Crystal	Space group	System	Theory	Remark	Formation energy [eV/atom]
Zr6SnGeSi2	Amm2	-	TPSS	doubtful: it includes the strain energy of another functional's geometry	-0.83
F1 I2 K1 Sn1	P2_1/m	freestanding sheet, 1L nanosheet	DFT (LDA)	doubtful: it includes the strain energy of another functional's geometry	-1.75